{"compound": "wurtzite GaN with Mg on 16.7% of the cation sites and Ge on 16.7% of the cation sites", "system": "stress-free, one quasi-random Ga32Mg8Ge8N48 cell, single domain", "method": "DFT (r2SCAN)", "remark": "not checked against measurements", "elastic constant C11 [GPa]": 327, "elastic constant C12 [GPa]": 122, "elastic constant C13 [GPa]": 91, "elastic constant C33 [GPa]": 346, "elastic constant C44 [GPa]": 90}
{"compound": "reaction Ni(iPr-amd)* → Ni* + iPr-amd* on Ni/Si-terminated NiSi(111)", "system": "iPr-amd: N,N'-diisopropylacetamidinate", "method": "r2SCAN+rVV10//rev-vdW-DF2", "remark": "the same calculation in rev-vdW-DF2 missed its lab check; DFT didn't follow the whole path", "activation barrier relative to the adsorbed reactant [eV]": 1.36}
{"compound": "decomposition of adsorbed CH3N(CH)CH2 to adsorbed CH3NCH and adsorbed CH2 on the Cu(111) surface", "method": "harmonic transition-state theory on RPBE//rev-vdW-DF2", "200 °C forward rate constant, log10(k/s⁻¹)": -2.1, "300 °C forward rate constant, log10(k/s⁻¹)": 0.6, "400 °C forward rate constant, log10(k/s⁻¹)": 2.5, "log10 of the reverse rate constant in s⁻¹ at 300 °C, per site at unit coverages": 4.1}
{"compound": "tetragonal (P42/nmc) ZrO2 with Er on 6.25% of the cation sites and compensating vacancies on 1.56% of the O sites", "system": "clamped to the polar phase's (001) plane at +2% biaxial strain, in its own lowest orientation, one quasi-random Zr30Er2O63 cell", "method": "r2SCAN+rVV10", "remark": "not checked against measurements; the tetragonal cell is distorted, and is tetragonal only on average", "tr(ε_∞)/3": 4.85}